DFT results

formula, case, method, remark, reduction of the lattice thermal conductivity at 300 K [%], added thermal resistivity at 300 K [m K/kW]
β-SiC, "Cl interstitial (Cl_i), charge +1, no free-carrier scattering, 1e20 defects/cm³", r2SCAN + T-matrix and Boltzmann transport, this method missed its lab check on dopants that give free carriers; the defect's scattering is probably a little low; may not be converged in the phonon mesh, 52, 2.2